Simulation summary

## C (space group Fd-3m), Be on C's site next to Sn on C's site, charge +1, spin 1/2, about Cs symmetry, nucleus: C with 4 C at 1.52 to 1.55 Å, 2.37 Å from the atom with the most spin, mean of 4 alike
r2SCAN on HSE06 geometries results
remark: in a test radical the isotropic part was over 25% off the all-electron value
isotropic ¹³C hyperfine coupling constant: 9.08 MHz
dipolar part of the ¹³C hyperfine interaction, (A∥ − A$_{iso}$)/2: 2.99 MHz

## 3C-SiC (space group #216), Ir incorporated on the Si sublattice, 3C polytype, charge 0, spin 1/2, about Cs symmetry, nucleus: C with 3 Si at 1.87 to 1.91 Å and 1 Ir at 1.99 Å, 1.99 Å from the atom with the most spin, mean of 2 alike
HSE06 results
remark: probably depends on the cell's size
isotropic ¹³C hyperfine coupling constant: -0.42 MHz
dipolar part of the ¹³C hyperfine interaction, (A∥ − A$_{iso}$)/2: 5.10 MHz
Voronoi spin population of the atom: 0.054 electrons
l = 0 projected spin population in the atom's PAW sphere: 0.001 electrons
site-projected net spin of p character (PAW sphere): 0.019 electrons

## alpha-Al$_{2}$O$_{3}$ (space group #167), C incorporated on the O sublattice complexed with Mg incorporated on the Al sublattice, charge 0, spin 1/2, about C1 symmetry, nucleus: C with 1 O at 1.57 Å and 3 Al at 1.94 to 2.05 Å, part of the defect and with the most spin
PBEsol on HSE06 geometries results
isotropic ¹³C hyperfine coupling constant: 51.1 MHz
dipolar part of the ¹³C hyperfine interaction, (A∥ − A$_{iso}$)/2: 67.5 MHz
Voronoi spin population of the atom: 0.659 electrons